β-Si3N4(0001) surface with 6.0 NH2 and 6.0 NH groups per nm², Fe atom (in C4FeO4; bonded to 4 C, and to N of the surface) of the adsorbed product of the step Fe(CO)5 → Fe(CO)4* + CO, adsorbate coverage of 0.67 per nm² | r2SCAN on r2SCAN+rVV10 geometries (remark: the product may have lower forms; less sure, as electrons probably drifted into a level that the hole pulls down) | Bader charge on Fe in the core-hole state, including the charge of the hole 0.75 e | ΔN_Bader of the adsorbate (core-hole state minus ground state, overestimates charge transfer) 0.21
TiTaN2 (I41/amd), interstitial Fe, an ordered alloy | r²SCAN | QTAIM atomic charge q(Fe) 0.19 e | local magnetic moment on Fe 0 μ_B | defect relaxation volume 16.2 Å^3 | shortest Fe-N interatomic distance 1.86 Å | shortest Fe-Ti interatomic distance 1.94 Å
TaN (P-6m2), Fe on Ta's site | r²SCAN | QTAIM atomic charge q(Fe) 0.79 e | local magnetic moment on Fe 2.88 μ_B | defect relaxation volume -2.9 Å^3 | shortest Fe-N interatomic distance 2.28 Å | shortest Fe-Ta interatomic distance 2.83 Å
Ru2Al3 (I4/mmm, no. 139), Fe substituting for Al, most favorable crystallographically distinct site | r²SCAN | QTAIM atomic charge q(Fe) 0.52 e | local magnetic moment on Fe 3.07 μ_B | defect relaxation volume -0.8 Å^3 | shortest Fe-Ru interatomic distance 2.63 Å | shortest Fe-Al interatomic distance 2.78 Å